Computed values

With r²SCAN, we obtain for FeCu12In3 [P4/mmm] (+3% uniaxial strain along [100]) a net spin moment of 0.2 μ_B/atom.
With SevenNet-0 (machine-learned potential), we obtain for Zn₄CaBaAs₄ [Cmmm] (remark: without LO-TO splitting) a maximum zone-center phonon frequency (no LO-TO splitting) of 179 cm^-1.
With r²SCAN, we obtain for CdLiRbSe₂ [I4̄m2] a volume of 27 Å³ per atom.
With LDA, we obtain for HfZrIr2Co2In2 [P-4m2] (-1.6% biaxial strain in the (001) plane) an average DOS within approximately ±0.2 eV of the Fermi level of 0.617 states/eV per atom, a degree of spin polarisation around E_F of 9.25 % and a largest on-site spin moment of 0.564 μB.
With LDA, we obtain for CrPt9Au2 [P4/mmm] an average DOS within approximately ±0.4 eV of the Fermi level of 1.154 states/eV per atom, a degree of spin polarisation around E_F of 18.07 % and a largest on-site spin moment of 2.151 μB.
Calculations on LiBr (lithium bromide) [P6₃mc] (under 3 GPa pressure) with PBEsol yield an effective mass of electrons of 0.39 m_e.
With vdW-DF-C09, we obtain for Ga₆InP₅As₂ [R3m] (remark: doubtful: it includes the strain energy of another functional's geometry) a formation enthalpy of -0.3 eV per atom.
With r²SCAN, we obtain for SnCd₅S₅Se [Cm] a D_calc of 4.838 g/cm^3, an average nearest-neighbor distance of 2.563 Å, a unit-cell edge length a of 15.24 Å, a unit-cell parameter b of 4.226 Å, a c-axis lattice parameter of 10.48 Å and an angle between the a and c axes of the conventional cell of 110.7 degrees.
With rMS-RPBEl, we obtain for Co₂NiTi [P4/mmm] an average DOS within approximately ±0.2 eV of the Fermi level of 0.544 states/eV per atom, an average Fermi velocity of 3.041 10⁵ m/s, a degree of spin polarisation around E_F of -84.18 % and a largest on-site spin moment of 1.222 μB.
Calculations on Fe₄NbHf₃ [P4/mmm] with PBEsol yield a G_Hill of 74.50 GPa, a VRH-averaged elastic modulus E of 198.1 GPa, a second-order elastic constant C11 of 334.6 GPa, a second-order elastic constant C12 of 118.3 GPa, a second-order elastic constant C13 of 131.7 GPa and a second-order elastic constant C33 of 311.3 GPa.
Calculations on ScKSe₂ [P4/mbm] with MS1 yield a formation enthalpy of -1.4 eV per atom.
Calculations on FeRbO₆I [P312] with HSE06 yield a net spin moment of 0.2 μ_B/atom.
Calculations on C₂MgN₂Se₂ [P2₁/c] (under 3 GPa pressure) with HSE06+D3 yield a calculated minimum direct band gap of 3.840 eV.
Calculations on HfS₂ (hafnium disulfide) [R3̄m] with r2SCAN+rVV10 yield a volume of 23 Å³ per atom.
With r²SCAN, we obtain for RhFeTaTi [F4̄3m] an incompressibility of 202 GPa.
With PET-OMat-S+D3(BJ) (machine-learned potential), we obtain for C₄H₃N₃ [Pc] (under 1.5 GPa pressure) a softest optical mode frequency at q = 0 (negative if unstable) of 79.38 cm^-1.